HSE06 gives neutral interstitial O in ordered Ta₀.₅Nb₁.₅CN [P6̄m2] (supercell size: 32 atoms) a density of states within about 0.4 eV of the Fermi level of 0.260 states/eV per atom.

HISS gives a (112̄0) slab of C₄HfNbTa₂ [R3m] (4.8 Å thick layer) (remark: doubtful: it includes the strain energy of another functional's geometry) a surface energy of 4.0 J/m².

GGA-PBEsol gives a (100) slab of AlCuPd₂ [I4/mmm] (10.0 Å thick layer) a work function of 4.7 eV.

HSE06 predicts that In substituting for Al in LaAg3Al [I4mm] (1 in 5) has a substitution energy of 0.1 eV.

r²SCAN predicts that a Pd dopant on an Au site in Al₂AuZr₂ [C2/m] (16.7% Pd doping) has a lattice constant a of 10.29 Å, a lattice constant b of 4.203 Å, a lattice constant c of 9.884 Å, a mean distance from the doped site to its 4 nearest neighbours of 2.496 Å and a change in volume per atom of -0.398 %.

r²SCAN predicts that a neutral vacancy on the Ag sublattice (site 2 of 2) in Ag₃CuI₄ [I4̄2m] (supercell size: 32 atoms) has a mean outward shift of the defect site's first shell of neighbours of -0.141 Å and a largest shift of a host atom of 0.149 Å.

r²SCAN gives AlCuScZn [F4̄3m] a density of states within about 0.4 eV of the Fermi level of 0.278 states/eV per atom.

HSE06 gives a neutral Si-on-Mg antisite (4-fold site) in Mg4SnSiO8 [C2/m] (28-atom cell) a calculated widest gap near the Fermi level of 2.314 eV and a calculated gap between filled and empty levels of 1.765 eV.

GGA-PBEsol predicts that Hf4AlC2Se [P-6m2] has a bulk modulus of 155 GPa.

GGA-PBEsol gives V11Co [Immm] a calculated band gap of 0.0 eV.

MS0 predicts that Ni₁₀Sn₃ [P6₃/m] has a density of states within about 0.4 eV of the Fermi level of 1.108 states/eV per atom.

optB88-vdW predicts that a (110) slab of AlIrRhZn [F4̄3m] (8.4 Å thick layer) has a surface energy of 2.1 J/m².

r²SCAN predicts that a Ti dopant on a Mo site in molybdenum diphosphide [Cmc2₁] (1 out of 12) has a substitution energy of -0.6 eV.

r2SCAN+rVV10 predicts that O substituting for N in W3Ni2N [P4132] (1 in 4) has a substitution energy of -0.3 eV.

r2SCAN+SOC gives Al₅SrZn₂ [Immm] a density of states within about 0.2 eV of the Fermi level of 0.227 states/eV per atom.

HSEsol predicts that a (001) slab of AuCaGa [C2/m] (10.7 Å thick layer) has a work function of 3.0 eV.